Simulation summary

[PBE] tetragonal Cd3S2Se (space group I-4m2, tetragonal): computed widest gap near the Fermi level = 0.797 eV, computed gap between filled and empty levels = 0.797 eV
[r2SCAN+D3(BJ)] W2SSeTe2 (space group P3m1), Bi substituting for Se, 1 in 4: computed widest gap near the Fermi level = 0.410 eV, computed gap between filled and empty levels = 0.000 eV
[RPBE] rhombohedral MgZnO2 (space group R-3m, rhombohedral), Sb incorporated on the Mg sublattice (Sb(Mg)), under -1.6% of biaxial strain in the (0001) plane ({111} on the underlying cubic axes), 1 in 7: computed widest gap near the Fermi level = 2.130 eV, computed gap between filled and empty levels = 0.000 eV [experiment: Mg0.5Zn0.5O (alloy): band gap 4.5 eV (film, metastable solid solution)]
[PBEsol+D3] Mg9Te8S (space group Cm), middle pair: computed widest gap near the Fermi level = 2.360 eV, computed gap between filled and empty levels = 2.360 eV